* barium nickel oxide (BaNiO₃) (P6₃mc, hexagonal), Re-for-Ni substitution, site fraction 1/6: PBEsol computed largest gap near E_F 0.334 eV, computed energy of the lowest unoccupied state relative to the highest occupied state 0.000 eV